## α-cristobalite SiO2 cut along the (101) plane and hydroxylated to 4.9 Q³ Si–OH groups per nm², etch step (*O)3SiH + H2O(g) → (*O)3Si(OH) + H2(g) (H2O replacing H), in-plane cell area of 1.63 nm²
r²SCAN+rVV10 results
vacuum-aligned highest occupied level of the product slab, free of gaseous products: -8.31 eV
lowest unoccupied orbital energy ε_LUMO of the slab relative to E_vac (post-step, any volatile product removed): -1.59 eV
Δμ per cell along the outward normal (final minus initial surface, any gaseous product removed): -0.15 e Å

## Si(111):H, one H on each top Si atom, after substituting I for 0.9 H per nm², cell area 1.15 nm²
r²SCAN+rVV10 results
remark: this method missed its lab check on level shifts
vacuum-referenced valence-band maximum (VBM) of the slab: -5.09 eV
lowest unoccupied state of the slab, referenced to the vacuum level: -3.81 eV

## fluorinated monoclinic HfO2(001), with 7.6 bridging F per nm², after adsorbing 0.9 HF per nm², 1.05 nm² cell
r²SCAN+rVV10 results
remark: the starting surface has a lower form
vacuum-referenced valence-band maximum (VBM) of the slab: -8.12 eV
lowest unoccupied state of the slab, referenced to the vacuum level: -3.34 eV

## a-Si3N4 surface model with 4.3 NH2 sites and 4.3 NH sites per nm², etch step (*N)3SiF + HF(g) + NH3(g) → (*N)2SiF2 + *NH + NH3(g) (HF breaking the Si-N back bond, with NH3 as the proton's relay), 1.16 nm² slab cell, reaction at the Si with starting bonds of 1.61 Å to F and 1.74, 1.74 and 1.75 Å to N, of which the 1.74 Å one is cleaved
r²SCAN+rVV10 results
remark: its edge-sharing tetrahedra may be unusually reactive; one patch of a glass that a learned potential made; one site of one small amorphous model; the surface is metastable, as it has a lower form
vacuum-aligned highest occupied level of the product slab, free of gaseous products: -4.91 eV
lowest unoccupied orbital energy ε_LUMO of the slab relative to E_vac (post-step, any volatile product removed): -0.88 eV
Δμ per cell along the outward normal (final minus initial surface, any gaseous product removed): -0.14 e Å

## a-Al2O3 surface at a coverage of 7.2 F nm⁻², etch step HCl(g) → Cl (on 1 Al) + H (on 1 O) (HCl splitting its H-Cl bond, starting over Al and O), in-plane cell area of 1.11 nm²
r²SCAN+rVV10 results
remark: one patch of a glass that a learned potential made; the surface is metastable, as it has a lower form
energy of the highest occupied state of the initial slab, referenced to vacuum: -8.39 eV
vacuum-aligned LUMO level of the starting slab: -3.91 eV
dipole change Δμ per cell along the outward surface normal (TS minus starting surface): -0.02 e Å